Computed values

[DFT-PBEsol] intermetallic Pd6AuZn2, (010) film, ~11 Å slab cut parallel to {001} of the tetragonal parent structure, with Cu occupying the outermost Pd sites: work function φ = 4.5 eV
[r²SCAN+SOC] molybdenum nickel nitride Mo3Ni2N [P4132, no. 213], neutral N vacancy, cell size N_atoms = 24: electronic density of states near the Fermi level (within about 0.4 eV) = 0.746 states/eV per atom
[mBEEF] CrB-type YGe(1 1 0) slab [Cmcm, no. 63], film thickness 7.9 Å (remark: doubtful: it includes the strain energy of another functional's geometry): E_surf = 1.5 J/m²
[DFT-r2SCAN] Ca4MgTe3S2 [Imm2, no. 44] (remark: doubtful: the cell and its end members may not have kept one structure): E_mix (ref. Ca4MgS5 and Ca4MgTe5, both Immm) = 60.83 meV per atom